Simulation summary

PtNi₃Ti₄Ge₄ [No. 215] | r2SCAN | bulk modulus K: 160 GPa
CuAg₂PS₄ [No. 82] | PBEsol | bulk modulus K: 76 GPa
Zn₂IrY₃ [No. 123] | MACE-MPA-0 (machine-learned potential) | bulk modulus K: 75 GPa
Zn₃MgCd₂Te₆ [No. 1] | SevenNet-0 (machine-learned potential) | bulk modulus K: 37 GPa